Computed values

Crystal  Symmetry  Case  Functional  Result
Ge$_2$Au$_2$Te$_5$  P$\bar{3}$m1  -2.4% uniaxial strain along [1-100]  rev-vdW-DF2  cell parameter a 4.126 Å; cell length c 15.36 Å; ρ$_{calc}$ 8.503 g/cm³; mean distance to the closest neighbouring atom 2.877 Å; d$_{min}$(Te–first shell) 2.821 Å; first-shell Te bond distance (max.) 3.198 Å
Cu$_2$SeBr$_2$  Pmmm  at 2 GPa  r²SCAN+D3(BJ)  cell parameter a 3.638 Å; b lattice parameter 3.576 Å; cell length c 9.209 Å; ρ$_{calc}$ 5.071 g/cm³; mean distance to the closest neighbouring atom 2.331 Å; d$_{min}$(Se–first shell) 2.348 Å
InGaAlN$_3$  Cm  +1.2% uniaxial strain along [100]  PBE  first-shell Al bond distance (max.) 1.952 Å; average lateral strain -0.328 %
ordered Mg$_{0.5}$Cd$_{0.5}$Ga$_2$O$_4$  F$\bar{4}$3m  -2% uniaxial strain along [110]  AM05  calculated smallest direct gap 2.297 eV